{"formula": "ordered NaGaS1.5Se0.5", "sg": "R3m, #160", "case": "lattice fixed to that of In2Ga2S3Se", "xc": "r2SCAN+D3(BJ)", "density of states within about 0.2 eV of the Fermi level [states/eV per atom]": 0.670}